Computed values

[DD-r²SCANH with spin-orbit coupling] Cd3SnSF6 (space group R3m, rhombohedral): calculated bandgap energy = 3.5 eV
[DFT (r2SCAN)] OsAsP (space group Pmn21, orthorhombic): calculated bandgap energy = 0.7 eV
[hybrid DFT (HSE06)] In2Ge2S5 (space group Pna21, orthorhombic): calculated bandgap energy = 2.5 eV
[HSEsol] MgCdPtO4 (space group P1, triclinic): calculated bandgap energy = 2.7 eV